Calculated properties

The complex formed by a manganese substitutional on gallium and a fluorine substitutional on nitrogen in gallium nitride (GaN) (N↑ − N↓ equivalent to 4 μB at q = 0 and 5 μB at q = -1) was studied in HISS (remark: one charge is never the lowest (negative U); may be a broken-symmetry spin state; it has rearranged away from the named sites), where its ΔQ (0/-1) equals 5.27 amu^½ Å and its peak atomic displacement for the 0/-1 charge-state pair equals 0.57 angstrom.
Within r2SCAN+rVV10//rev-vdW-DF2, scission of Al(CH3O)I* into AlI* and CH3O* on Al-terminated ZrAl3 (110) in the D0₂₃ (ZrAl3-type) structure (remark: the same calculation in rev-vdW-DF2 missed its lab check) is found to have an E_TS − E_IS, with the adsorbed reactant as initial state of 0.72 eV.
[Pb(H2PO4)(H2O)4]⁺(aq) + H2PO4⁻(aq) ⇌ [Pb(H2PO4)2(H2O)3](aq) + H2O (ligand, in any protonation state: phosphate) was studied in ωB97M-V/SMD//B3LYP-D4 with 12 explicit outer waters plus a DLPNO-CCSD(T) correction found without them (remark: the same calculation in ωB97M-V/SMD missed its lab check; the method's mean absolute error on like measurements is 2.3 log units), where its log₁₀ K_bind (25 °C) equals 2.3.
The complex formed by an oxygen vacancy and a sodium substitutional on zinc in zinc oxide (ZnO) (N↑ − N↓ equivalent to 1 μB at q = 0 and 0 μB at q = -1) was studied in HISS + one-dimensional multiphonon theory with HSE06 coupling (remark: one charge is never the lowest (negative U); other routes probably dominate; such values missed their lab check badly, and real capture can be far faster), where its direct NMP hole capture cross section, 300 K, charge state -1 equals 5.2e-20 cm².
The reaction Pt(MeCp)Me3 → Pt(MeCp)Me2* + Me* (dissociative adsorption) on clean (0001) surface of Ru (1.01 nm² supercell) was studied in r2SCAN+rVV10 (remark: not checked against measurements), where its precursor-state adsorption energy before reaction (negative = bound) equals -1.77 eV.
Within PBEsol ΔSCF on r2SCAN+rVV10 geometries, a C atom (bonded to 3 H and C) of intact adsorbed acetic acid on bare Pt(111) slab (adsorption density 0.94 nm⁻²) (remark: not checked against measurements; the hole is probably overscreened in this small cell; a charge-transfer final state, so the main line may lie higher) is found to have a C 1s CLS (reference: C bonded to 3 H and C in AcOH gas, adsorbate-free surface WF added) of -0.31 eV.
Within r2SCAN molecular dynamics, the recoil ejection of SiBr from the surface of Si(100)-(2×1), with one H on each dimer atom, then modified (H replaced by Br: 3.4 per nm²) (kick along the outward normal to the group SiBr as a whole, which has 3 Si-Si bonds to the surface and whose Si lies 2.07 Å below the highest atom, 1.18 nm² cell at 0 K, one trajectory after a recoil of 19.03 eV) is found to have a maximum atomic displacement in the slab as the SiBr clears the surface of 0.96 angstrom.
An F atom (bonded to Si, and to Hf of the surface) of intact adsorbed SiF4 on hydroxylated monoclinic HfO2(001) surface (7.6 bridging OH/nm²) (adsorption density 0.95 nm⁻²) was studied in r2SCAN+rVV10, where its r(F-Si) equals 1.82 angstrom, its fluorine–hafnium bond distance to the surface equals 2.16 angstrom and its height above the topmost non-hydrogen atom of the adsorbate-free surface equals 0.9 angstrom.
Within r2SCAN on r2SCAN+rVV10 geometries, the adsorbed product of the step S-H* + Si2Cl6 → S-Si(SiCl3)Cl2* + HCl (SiCl3 = trichlorosilyl) on zinc-blende ZnS(110) with one H2S per top-layer Zn, one third dissociated to SH + H (adsorption density 0.82 nm⁻²) (remark: the surface is metastable, as it has a lower form; the product may have lower forms) is found to have a ΔVL on adsorption with respect to the adsorbate-free substrate of 0.28 eV.
Within rev-vdW-DF2, Hf(NH2)(HI)I adsorbed on the Hf/N termination of HfN(100) (remark: some starts fell apart, so it may be short-lived) is found to have a nearest surface N distance from adsorbate Hf of 2.11 angstrom, a shortest bond between an Hf atom of the adsorbate and an Hf atom of the surface of 3.05 angstrom, a nearest surface Hf distance from adsorbate I of 3.03 angstrom, a nearest surface Hf distance from adsorbate N of 2.26 angstrom, a longest Hf–I bond in the adsorbed species of 2.91 angstrom and an adsorbate I–H bond length of 1.92 angstrom.
Within r2SCAN+rVV10, the reaction P=O + HCl → P(Cl)-OH of one molecule with one P=O bond in borophosphosilicate glass (BPSG) with 3 B and 2 P atoms per 14 Si atoms (Si28B6P4O75 cell) (at one 1.45 Å bond picked for a low transition state and for a low product, with the attacked P bonded to 4 O, and the double bond's O to 1 P, with the molecule beside it, before it reacts) (remark: the glass is a bond-switching model) is found to have a partial charge of the attacked phosphorus from Bader analysis of 3.78 e, an AIM charge on the O of the double bond of -1.44 e, a partial charge (Bader) on the molecule's Cl of -0.53 e and an AIM charge on the hydrogen atom being transferred of 0.47 e.
Within r2SCAN+rVV10, the reaction Si-Si + H2S → Si-SH + H-Si of one molecule with one Si-Si bond in hydrogenated a-Si containing 10 atomic percent hydrogen (represented by H12Si108) (3 typical bonds, averaged) (remark: this method missed its lab check on reaction energies; a learned potential made the glass; some cells of the glass have a lower form; many such bonds gave no path; at some sites the attacked bond doesn't fully break) is found to have an energy change on reaction, starting from the free gas and the gas-free glass (negative when favoured) of 0.95 eV.
a normal As–As bond plus one extra O atom near the interface of Al2O3 with As-terminated In0.5Ga0.5As(001) (at a depth of 1.2 Å in In0.5Ga0.5As, measured from interface 1 between its upper As-terminated (001) face and Al2O3) was studied in HISS (remark: one site in one model; the passivant doesn't stay bonded at the defect; the defect moves or rebonds away from this site; includes a wider rearrangement of the stack; the same calculation in HSE06 missed its lab check), where its 0/-2 CTL relative to the In0.5Ga0.5As VBM equals 0.36 eV.
The complex formed by a tantalum substitutional on hafnium and a scandium substitutional on hafnium in ordered Hf0.5Zr0.5O2 (Pc, no. 7) (polar orthorhombic phase, Hf and Zr in alternate (001) planes, charge -1, spin 1/2, about C1 symmetry, nucleus: Sc with 7 O at 2.07 to 2.39 Å, part of the defect, 3.52 Å from the atom with the most spin) was studied in DD-PBE0 on HSE06 geometries (remark: not checked against measurements), where its C_Q(⁴⁵Sc) equals -12.7 MHz.
Within LAK on r2SCAN geometries, an H atom (neighbours Ga at 1.57 Å (which has 3 O); nearest O at 2.63 and 2.69 Å) at an O vacancy holding two H (charge +2; as one H on metal and a hydroxyl; the missing O was bonded to 2 Ga and 1 Zn; nearest metals Ga at 1.9 Å, Ga at 2.2 Å, Zn at 2.6 Å, Ga at 3.0 Å and Ga at 3.6 Å) in In-Ga-Zn oxide (amorphous, 1:4:1 metal atomic ratio) (remark: such values missed their lab check, which had only other elements; a learned potential made the glass) is found to have a ²H C_Q of 0.077 MHz and a quadrupole asymmetry parameter η of 0.16.
Ni(CO)4 at Ni-terminated Ni2Si(100) (δ phase, b < a < c axis convention) precovered by 4.8 I per nm² (supercell area of 1.05 nm²) was studied in rev-vdW-DF2 (remark: this method missed its lab check on clean surfaces; the layer rearranges into a higher form than its reference, and a lower one may exist; it may split as it lands), where its binding energy to the surface (negative if bound) equals -2.00 eV.
the dissociation of SiBr2I* into SiBr2* and I* on the Si-terminated HfSi(210) surface (lattice parameters b < c < a) was studied in harmonic transition-state theory on r2SCAN+rVV10//rev-vdW-DF2 (remark: the same calculation in rev-vdW-DF2 missed its lab check on barriers), where its log10 k_f(200 °C) in s⁻¹ equals 11.9, its log10 k_f(300 °C) in s⁻¹ equals 12.0, its log10 k_f(400 °C) in s⁻¹ equals 12.1 and its log10 of the backward rate constant in site⁻¹ s⁻¹ at 300 °C and unit coverages equals 9.1.
Within hybrid DFT (HSE06), interstitial O atom in the vicinity of the a-Al2O3/a-SiO2 interface (d = 4.7 Å from interface 1 into a-Al2O3, first shell: 2 Al / 1 O (charge +1), 3 Al (charge -2)) (remark: one site in one model; a metastable level; includes a wider rearrangement of the stack; the defect moves or rebonds away from this site; not converged with the cell's size; its depth differs with its charge; this method missed its lab check) is found to have a defect level (-1/-2) above E_V of a-Al2O3 of 1.42 eV, a (-1/-2) charge transition level below the CBM of amorphous Al2O3 of 4.01 eV, a defect level (-1/-2) above E_V of a-SiO2 of 1.94 eV and a (-1/-2) charge transition level below the CBM of amorphous SiO2 of 5.53 eV.
an intermediate of the gas-phase oxidative addition TaHCp2 + GeH4 → TaH2(GeH3)Cp2 (spin multiplicity 3, containing both old and new bonds) was studied in ωB97M-V//ωB97X-D3(BJ) (remark: not checked against measurements; strong spin-orbit coupling is left out), where its relative enthalpy at 298 K (vs. separated reactants) equals 87.4 kJ mol⁻¹.
Within ωB97M-V/C-PCM//B3LYP-D4, the aqueous oxidation of the Si-Ge bond of Si(OH)3-GeH3 (a cluster model of SiGe) by H2O2 with F⁻ (3 further explicit waters, etchant at 1 mol/L, its parts already together, multistep oxidation) (remark: this method missed its lab check) is found to have a G(product complex) − G(separated reactants) at 25 °C of -472.5 kJ mol⁻¹.
Within r2SCAN molecular dynamics, one impact of a neutral 35 eV Ar atom on Mo(110)(2×1)-O at half-monolayer coverage, threefold-hollow sites (impact along the surface normal, aimed at 0.1 Å from the centre of the broadest gap between the top-lying atoms, b = 1.57 Å relative to Mo 0.1 Å below the top and b = 1.60 Å relative to Mo 0.1 Å below the top, slab at 0 K, depths from the host's highest atom, sign negative above it) (remark: one trajectory, not a mean) is found to have a lattice kinetic energy of the slab at time 36.5 fs of 9.88 eV, a lattice kinetic energy of the slab at time 51.4 fs of 15.83 eV, a lattice kinetic energy of the slab at time 74.4 fs of 12.05 eV, a lattice kinetic energy of the slab at time 104.3 fs of 9.04 eV, a lattice kinetic energy of the slab at time 132.5 fs of 6.16 eV and a lattice kinetic energy of the slab at time 159.8 fs of 9.10 eV.
Within one-shot HSE06 on r2SCAN+rVV10 orbitals and geometries, a slab model of the orthorhombic Pca21 ZrO2 (111) surface (free-standing, 6 cation layers) (P along [001], 1×2 supercell, 2 each of OH⁻ on the (+) polar surface and H⁺ on the (−) polar surface, Zr-site doping with 2 Y plus 1 O vacancy per 92 Å² supercell, Y in cation layer 1 counted from the (−) surface) (remark: not checked against measurements; includes a lasting rearrangement of the host; sensitive to the arrangement of H; the k-mesh can miss a band edge) is found to have a surface ionization energy at the positive end of the polarization of 7.25 eV, an IP on the negative side of the polarization of 6.58 eV, an electron affinity (positive polarization face) of 1.85 eV, an electron affinity E_vac − E_C on the side with negative bound polarization charge of 1.18 eV and a calculated electronic band gap (counting any surface states) of 5.40 eV.
Pd/Nb(110) (single adatom) was studied in r2SCAN+rVV10 (remark: this method missed its lab check on barriers), where its lowest hopping diffusion barrier equals 0.443 eV.
The complex formed by a zirconium substitutional on aluminum and a hafnium substitutional on aluminum in α-alumina (R-3c, no. 167) (charge +1, spin 1/2, about C3 symmetry, nucleus: Zr with 6 O at 2.02 to 2.18 Å, part of the defect and with the most spin) was studied in r2SCAN on HSE06 geometries (remark: hardly checked against measurements for such a metal; the orbital term is left out, and may be large; the isotropic part lacks core polarization; in a test radical the isotropic part was over 25% off the all-electron value), where its ⁹¹Zr anisotropic hyperfine coupling constant b (A∥ = a + 2b) equals -9.49 MHz.
H diffusion into the Rh(100) surface (10.4 H atoms per nm² adsorbed (6 per cell), weakest-bound atom only, from the most stable surface site to the most stable site no deeper than 2.15 Å, remaining H left on the surface, over-the-barrier only) was studied in rev-vdW-DF2 + harmonic transition-state theory (remark: not checked against measurements; the saddle leads to a state with another adatom moved), where its log₁₀[k(200 °C)/s⁻¹] equals 1.0, its log₁₀[k(300 °C)/s⁻¹] equals 3.1 and its log₁₀[k(400 °C)/s⁻¹] equals 4.6.
a wurtzite AlN(0001) thin-film capacitor with its top and bottom Pt(111) electrodes shorted together (8 cation planes thick, fcc Pt strained to fit the film, abrupt single-domain model, with 1/3 H added for each outermost cation at its top interface, polarized away from the top interface, at the interface that the polarization points toward) was studied in r2SCAN+rVV10 (remark: not checked against measurements; an electrode reconstructed), where its interlayer spacing between the last cation layer of the film and the first electrode layer equals 2.35 angstrom, its electrode rumpling (first atomic layer) equals 0.13 angstrom, its net Bader charge on the half of the electrode adjacent to the interface equals -6.93 e/nm², its Bader atomic charge averaged over the film's outermost N atoms equals -2.35 e and its maximum vertical offset Δz of the film's N from its outermost cations (positive toward the electrode) equals -0.62 angstrom.
the aqueous equilibrium [La(C2O4)(H2O)7]⁺ + C2O4²⁻ ⇌ [La(C2O4)2(H2O)4]⁻ + 3 H2O (ligand, in any protonation state: oxalate) was studied in ωB97M-V/C-PCM//B3LYP-D4 with no outer waters (remark: the same calculation in ωB97M-V/SMD missed its lab check), where its log₁₀ K_bind (25 °C) equals 13.8.
a shorted FeCAP made of (111)-oriented Pca21 ZrO2 and Ru(0001) electrodes (6 cation planes thick, hcp Ru strained to fit the film, abrupt single-domain model, polarization counted from cubic fluorite, with 1/2 O added for each outermost cation at its top interface, polarized away from the top interface) was studied in r2SCAN+rVV10 (remark: not checked against measurements), where its top-contact Schottky barrier for electrons minus that of the stoichiometric contact equals 0.49 eV.
tetragonal Hf0.5Zr0.5O2 (P42/nmc) whose cation sites are 6.25% La and 6.25% Gd and whose O sites are 3.12% vacant for charge compensation (fully relaxed, single Hf14Zr14La2Gd2O62 SQS) was studied in r2SCAN+rVV10, where its effective coordination of La atoms equals 7.8, its d_mean(La), bond length equals 2.438 angstrom, its effective coordination of Hf atoms equals 6.6, its d_mean(Hf), bond length equals 2.137 angstrom, its effective coordination of Zr atoms equals 6.9 and its d_mean(Zr), bond length equals 2.161 angstrom.
The band of the wag of CH2 bonded to C and N (the higher in wavenumber of 2 such; one mode per cell) at the reacting site after the step O-H* + SiMe3(NEt2) → O-SiMe2(NEt2)* + CH4 on low-cristobalite SiO2(101) (single-silanol coverage: 4.9 nm⁻²) (1.6 nm² surface cell) was studied in DFT (PBEsol) (remark: such values missed their lab check in r2SCAN+rVV10; the product may have lower forms), where its harmonic wavenumber equals 1355 1/cm.
Within r2SCAN with HSE06 band edges, an argon interstitial in magnesium aluminate spinel (Fd-3m, no. 227) (remark: not converged with the cell's size; a lower state may be missing; the carriers may be the host's own; the host's gap may be too narrow; the carriers probably lie mostly on the host's atoms) is found to have a donor level (+1/0) above E_v of 2.98 eV and a donor level (+1/0) below E_c of 4.20 eV.
Os on Ti's site in rutile TiO2 (P42/mnm) (charge 0, spin 1, about D2h symmetry, nucleus: Os with 6 O at 1.95 to 2.01 Å, part of the defect and with the most spin) was studied in DD-PBE0 on HSE06 geometries (remark: transition-metal guests' couplings missed their lab check; much of the isotropic part may be the PAW potential's error; the PAW potential made test molecules' isotropic parts too large; the orbital term is left out, and may be large; the isotropic part lacks core polarization), where its isotropic hyperfine parameter a of ¹⁸⁹Os equals -328 MHz.